First-principles data

Q: What does PBEsol give for IrCo4Ni2 [R3m, No. 160]?
A: The lowest optical phonon at the zone centre (negative if imaginary) is 60.47 cm⁻¹.

Q: What does PBEsol give for a palladium dopant on a niobium site in layered LiNbO2 (1 out of 8) (remark: doubtful)?
A: The net spin moment of the cell is 0.231 μB and the largest spin moment on one atom is 0.027 μB.

Q: What does AM05 give for the (100) surface of Pd5Au [C2/m] (4.5 Å film) (remark: doubtful: it includes the strain energy of another functional's geometry)?
A: The surface energy is 1.7 J/m².

Task: estimate the r²SCAN+SOC result for a neutral molybdenum antisite on the tantalum site in TiTaMo2 [P4/mmm, No. 123] (periodic cell with 32 atoms).
Answer: density of states within about 0.4 eV of the Fermi level 1.138 states/eV per atom

Task: estimate the BEEF-vdW result for a barium dopant on a strontium site in KSr2Nb3O9 [P-3m1, No. 164] (1 out of 4) (remark: doubtful: it includes the strain energy of another functional's geometry).
Answer: substitution energy 0.0 eV

Task: estimate the rVV10 result for In2Sb2Se3Te3 [P1, No. 1].
Answer: density of states within about 0.2 eV of the Fermi level 0.280 states/eV per atom

Q: What does PBEsol give for a silver dopant on an indium site (14-fold site) in SrCaLa2In4 [R-3m, No. 166] (1 out of 16)?
A: The density of states within about 0.4 eV of the Fermi level is 0.702 states/eV per atom.

Q: What does HSE06 give for Ti3VC2N2 [P4/mmm]?
A: The density of states within about 0.4 eV of the Fermi level is 0.343 states/eV per atom.

Q: What does HSE06 give for a neutral vanadium antisite on the titanium site (12-fold site) in TiVCSi [Pmm2, No. 25] (periodic cell with 32 atoms)?
A: The density of states within about 0.4 eV of the Fermi level is 0.406 states/eV per atom.

Q: What does PET-OMat-S (machine-learned potential) give for Ni substituting for Si in ScZr4TiSi4 [P4/m] (1 in 16)?
A: The substitution energy is 1.5 eV.

Task: estimate the HSE06 result for a (110) thin film of TiTaWAl (approx. thickness 12 Å, Ag instead of the outermost Al).
Answer: work function 4.7 eV

Q: What does PBEsol+D3(BJ) give for SrAu4Zn6 [P-6m2, No. 187]?
A: The density of states within about 0.4 eV of the Fermi level is 0.367 states/eV per atom.